Calculated properties

compound  space group  system  theory  remark  gallium-69 contact hyperfine constant [MHz]  anisotropic part (A∥ − a_iso)/2 of the ⁶⁹Ga hyperfine interaction [MHz]
wurtzite gallium nitride  -  B–vacancy defect pair (B_Ga–V_Ga), charge -2, spin 1/2, about C1 symmetry, nucleus: Ga with 4 N at 1.92 to 2.00 Å, 3.26 Å from the atom with the most spin  DD-PBE0 on HSE06 geometries  the isotropic part lacks core polarization  -5.66  0.56
β-gallium(III) oxide  C2/m, monoclinic  O–O defect pair (O_i–O_i), charge -1, spin 1/2, about Ci symmetry, nucleus: Ga with 6 O at 1.93 to 2.13 Å, 2.6 Å from the atom with the most spin, mean of 2 alike  DD-PBE0 on HSE06 geometries  this charge is never the stable one; the isotropic part lacks core polarization  -4.12  0.88